| crystal | case | method | remark | result |
|---|---|---|---|---|
| clean Cu(111) surface | reaction Ru(tmm)(CO)3 → Ru(tmm)(CO)2* + CO* (Ru(tmm)(CO)3 = tricarbonyl(trimethylenemethane)ruthenium) at a full inhibitor layer of 1-hexene (bound by BuCHCH2 → C6H11* + ½ H2; 2.7 per nm²), less one molecule per cell,, 1.48 nm² supercell | optB88-vdW//r²SCAN+rVV10 | not checked against measurements; an unconfirmed saddle; the inhibitors move aside, over an unknown barrier | transition-state energy (relative to the separated reactants) -0.12 eV; activation barrier (from the adsorbed state) 0.42 eV; shift of the transition-state energy by the inhibitor (inhibited less uninhibited surface, each at its best site) -0.08 eV |
| clean (100)-oriented TiN surface | reaction [C3H4F3S]* + Ru(tmm)(CO)3 → [C3H4F3S]Ru(tmm)(CO)2* + CO (Ru(tmm)(CO)3 = tricarbonyl(trimethylenemethane)ruthenium) at a full inhibitor layer of CF3C2H4SH (bound by CF3C2H4SH → C3H4SF3* + ½ H2; 5.6 per nm²), 1.78 nm² supercell | r²SCAN+rVV10 | not checked against measurements; from a constrained structure, not a true saddle | transition-state energy (relative to the separated reactants) 7.73 eV; activation barrier (from the adsorbed state) 8.03 eV |
| OH-terminated amorphous Al2O3 (7.2 OH nm⁻²) | reaction O-H* + MoCl5 → O-MoCl4* + HCl at a full inhibitor layer of benzoic acid (bound by PhCOOH + OH* → C7H5O2* + H2O; 4.5 per nm²), less one molecule per cell,, 1.11 nm² supercell | rev-vdW-DF2//r²SCAN+rVV10 | not checked against measurements; an unconfirmed saddle; one patch of a glass that a learned potential made; other bonds change too; the slab has a lower form | transition-state energy (relative to the separated reactants) 0.13 eV; activation barrier (from the adsorbed state) 0.82 eV; shift of the transition-state energy by the inhibitor (inhibited less uninhibited surface, each at its best site) 1.14 eV |
| (0001)-oriented wurtzite ZnO with a hydroxyl-terminated surface carrying 5.6 bridged OH groups/nm² | reaction O-H* + HfCl4 → O-HfCl3* + HCl at a full inhibitor layer of (dimethylamino)trimethylsilane (bound by SiMe3(NMe2) + H* → SiC3H9* + C2H7N; 2.8 per nm²), 1.44 nm² supercell | rev-vdW-DF2//r²SCAN+rVV10 | not checked against measurements; a surface atom is drawn up, over an unknown barrier; from a constrained structure, not a true saddle; other bonds change too; the polar slab has an unscreened field; the top may be a constrained point on the way into the layer | transition-state energy (relative to the separated reactants) 0.44 eV; shift of the transition-state energy by the inhibitor (inhibited less uninhibited surface, each at its best site) 2.85 eV |
| bare Ru(0001) | reaction Ru(tmm)(CO)3 → Ru(tmm)(CO)2* + CO* (Ru(tmm)(CO)3 = tricarbonyl(trimethylenemethane)ruthenium) at a full inhibitor layer of (tert-butyl)(dimethylamino)dimethylsilane (bound by SiMe2(tBu)(NMe2) → SiC8H20N* + ½ H2; 1.9 per nm²), 1.57 nm² cell | optB88-vdW//r²SCAN+rVV10 | not checked against measurements; the inhibitors move aside, over an unknown barrier; the top may be a constrained point on the way into the layer | transition-state energy (relative to the separated reactants) 0.56 eV; shift of the transition-state energy by the inhibitor (inhibited less uninhibited surface, each at its best site) 3.71 eV |
| clean a-HfO2 surface | reaction [C6H6N]* + Ru(tmm)(CO)3 → [C6H6N]Ru(tmm)(CO)2* + CO (Ru(tmm)(CO)3 = tricarbonyl(trimethylenemethane)ruthenium) at a full inhibitor layer of aniline (bound by aniline → C6H6N* + H*; 1.7 per nm²), less one molecule per cell,, 1.19 nm² supercell | rev-vdW-DF2//r²SCAN+rVV10 | not checked against measurements; an unconfirmed saddle; one patch of a glass that a learned potential made; the reference layer relaxed to a lower form | transition-state energy (relative to the separated reactants) 0.75 eV; activation barrier (from the adsorbed state) 1.60 eV |
| OH-terminated amorphous SiO2 (4.1 OH nm⁻²) | reaction CCTBA → Co2(CO)5(C6H10)* + CO (CCTBA = dicobalt hexacarbonyl tert-butylacetylene) at a full inhibitor layer of (dimethylamino)trimethylsilane (bound by SiMe3(NMe2) + H* → SiC3H9* + C2H7N; 2.8 per nm²), less one molecule per cell,, 1.45 nm² supercell | HSE06-D3(BJ)//r²SCAN+rVV10 | not checked against measurements; from a constrained structure, not a true saddle; its electronic state is in doubt; one patch of a glass that a learned potential made; the slab has a lower form | transition-state energy (relative to the separated reactants) 0.58 eV; activation barrier (from the adsorbed state) 1.52 eV; shift of the transition-state energy by the inhibitor (inhibited less uninhibited surface, each at its best site) 0.22 eV |
| a-MoO3 with 4.1 OH/nm² (Mo native oxide model) | reaction [C2H3O2]* + MoCl5 → Cl* + [C2H3O2]MoCl4* at a full inhibitor layer of acetic acid (bound by AcOH + OH* → C2H3O2* + H2O; 4.1 per nm²), 1.46 nm² supercell | HSE06-D3(BJ)//r²SCAN+rVV10 | not checked against measurements; a structure isn't fully relaxed; from a constrained structure, not a true saddle; one patch of a glass that a learned potential made; the reference layer relaxed to a lower form | transition-state energy (relative to the separated reactants) 0.01 eV; activation barrier (from the adsorbed state) 0.95 eV |
| bare W(110) | reaction SiH2(NEt2)2 → SiH2(NEt2)* + NEt2* (SiH2(NEt2)2 = bis(diethylamino)silane) at a full inhibitor layer of butanethiol (bound by BuSH → C4H9S* + ½ H2; 6.1 per nm²), 1.48 nm² cell | r²SCAN+rVV10 | not checked against measurements; from a constrained structure, not a true saddle; the inhibitors move aside, over an unknown barrier | transition-state energy (relative to the separated reactants) 8.11 eV; activation barrier (from the adsorbed state) 8.58 eV; shift of the transition-state energy by the inhibitor (inhibited less uninhibited surface, each at its best site) 11.76 eV |
| bare cubic TaN(100), distorted | reaction [C2H5O]* + HfCl4 → Cl* + [C2H5O]HfCl3 at a full inhibitor layer of ethanol (bound by EtOH → C2H5O* + ½ H2; 7.8 per nm²), 1.54 nm² cell | rev-vdW-DF2//r²SCAN+rVV10 | not checked against measurements; a structure isn't fully relaxed; from a constrained structure, not a true saddle; its electronic state is in doubt; the ideal slab's distortion is peculiar to this cell | transition-state energy (relative to the separated reactants) 4.62 eV; activation barrier (from the adsorbed state) 4.93 eV |
| 2×1 reconstruction of Si(100) with one OH and one H coadsorbed on each dimer and OH at the same end of every dimer in a row | reaction Si-H* + MoCl5 → Si-Cl* + MoHCl4 at a full inhibitor layer of (dimethylamino)trimethylsilane (bound by SiMe3(NMe2) + H* → SiC3H9* + C2H7N; 3.4 per nm²), less one molecule per cell,, 1.18 nm² supercell | optB88-vdW//r²SCAN+rVV10 | not checked against measurements; an unconfirmed saddle | transition-state energy (relative to the separated reactants) 0.21 eV; shift of the transition-state energy by the inhibitor (inhibited less uninhibited surface, each at its best site) 0.63 eV |
| Si0.5Ge0.5(100) with OH on each dimer's Si and H on its Ge, on alternate sides of the row | reaction MoO2Cl2 → MoO2Cl* + Cl* (opening one of the surface's Si-Ge bonds), 1.22 nm² supercell | optB88-vdW//r²SCAN+rVV10 | r2SCAN+rVV10 missed its lab check on barriers; its electronic state is in doubt; one random arrangement of the alloy; other bonds change too | transition-state energy (relative to the separated reactants) -0.22 eV; largest barrier from a minimum on the path itself 1.10 eV |
| NH2/NH-terminated amorphous Si3N4 (4.3 NH2/nm², 4.3 NH/nm²) | reaction N-H* + Ru(EtCp)2 → N-Ru(EtCp)* + EtCpH (Ru(EtCp)2 = bis(ethylcyclopentadienyl)ruthenium) at a full inhibitor layer of (3-aminopropyl)triethoxysilane (bound by APTES → SiC9H22NO3* + H*; 1.7 per nm²), 1.16 nm² supercell | r²SCAN+rVV10 | not checked against measurements; an unconfirmed saddle; its edge-sharing tetrahedra may be unusually reactive; one patch of a glass that a learned potential made; the reference layer relaxed to a lower form; the slab has a lower form | transition-state energy (relative to the separated reactants) 1.95 eV; activation barrier (from the adsorbed state) 2.87 eV; shift of the transition-state energy by the inhibitor (inhibited less uninhibited surface, each at its best site) 0.34 eV |
| clean Pt(111) surface | reaction [C4H7O]* + Hf(NMe2)4 → NMe2* + [C4H7O]Hf(NMe2)3* (Hf(NMe2)4 = tetrakis(dimethylamido)hafnium) at a full inhibitor layer of butanal (bound by butanal → C4H7O* + ½ H2; 5.4 per nm²), less one molecule per cell,, 1.67 nm² supercell | r²SCAN+rVV10 | not checked against measurements; from a constrained structure, not a true saddle; the reference layer relaxed to a lower form | transition-state energy (relative to the separated reactants) 0.29 eV; activation barrier (from the adsorbed state) 1.09 eV |
| clean Mo(110) surface | reaction InCp → C5H4In* + H* (by C-H scission; InCp = (cyclopentadienyl)indium) at a full inhibitor layer of aniline (bound by aniline → C6H6N* + ½ H2; 2.6 per nm²), 1.54 nm² supercell | r²SCAN+rVV10 | not checked against measurements; an unconfirmed saddle; the inhibitors move aside, over an unknown barrier | transition-state energy (relative to the separated reactants) 1.64 eV; activation barrier (from the adsorbed state) 2.20 eV; shift of the transition-state energy by the inhibitor (inhibited less uninhibited surface, each at its best site) 4.02 eV |
| amorphous WO3 with 4.1 OH per nm² (a model of tungsten's native oxide) | reaction O-H* + MoO2Cl2 → O-MoO2Cl* + HCl at a full inhibitor layer of trimethoxy(propyl)silane (bound by Si(nPr)(OMe)3 + H* → SiC5H13O2* + CH4O; 2.0 per nm²), less one molecule per cell,, 1.46 nm² cell | r²SCAN+rVV10 | not checked against measurements; from a constrained structure, not a true saddle; one patch of a glass that a learned potential made | transition-state energy (relative to the separated reactants) -0.47 eV; activation barrier (from the adsorbed state) 0.43 eV; shift of the transition-state energy by the inhibitor (inhibited less uninhibited surface, each at its best site) -0.18 eV |
| OH-terminated hexagonal La2O3(0001) at a coverage of 10.0 OH nm⁻² | reaction O-H* + Hf(NMe2)4 → O-Hf(NMe2)3* + HNMe2 (Hf(NMe2)4 = tetrakis(dimethylamido)hafnium) at a full inhibitor layer of butanethiol (bound by BuSH + OH* → C4H9S* + H2O; 5.8 per nm²), 1.20 nm² supercell | ωB97M-V//r²SCAN+rVV10 | not checked against measurements; from a constrained structure, not a true saddle; the slab has a lower form; the surface has many forms, and lower ones may exist | transition-state energy (relative to the separated reactants) 10.09 eV; activation barrier (from the adsorbed state) 10.79 eV; shift of the transition-state energy by the inhibitor (inhibited less uninhibited surface, each at its best site) 11.75 eV |
| native oxide of Co metal (wurtzite CoO(0001) model, 5.7 bridging OH groups per nm²) | reaction O-H* + Ru(tmm)(CO)3 → O-Ru(CO)3(tmm·H)* (Ru(tmm)(CO)3 = tricarbonyl(trimethylenemethane)ruthenium) at a full inhibitor layer of (dimethylamino)trimethylsilane (bound by SiMe3(NMe2) + H* → SiC3H9* + C2H7N; 2.8 per nm²), less one molecule per cell,, 1.40 nm² supercell | r²SCAN+rVV10 | not checked against measurements | transition-state energy (relative to the separated reactants) 0.53 eV; activation barrier (from the adsorbed state) 1.36 eV; shift of the transition-state energy by the inhibitor (inhibited less uninhibited surface, each at its best site) 0.33 eV; reaction energy (from the separated reactants to the adsorbed products) -0.27 eV |
| disordered RuO2 layer on Ru(0001), with 3.8 OH per nm² (a model of ruthenium's native oxide) | reaction [C4H9O3P]H* + Ru(EtCp)2 → [C4H9O3P]Ru(EtCp)* + EtCpH (Ru(EtCp)2 = bis(ethylcyclopentadienyl)ruthenium) at a full inhibitor layer of butylphosphonic acid (bound by BuPO3H2 + OH* → PC4H10O3* + H2O; 3.8 per nm²), less one molecule per cell,, 1.57 nm² cell | rev-vdW-DF2//r²SCAN+rVV10 | not checked against measurements; from a constrained structure, not a true saddle; its electronic state is in doubt; one patch of a glass that a learned potential made; the reference layer relaxed to a lower form | transition-state energy (relative to the separated reactants) 1.55 eV; activation barrier (from the adsorbed state) 2.33 eV |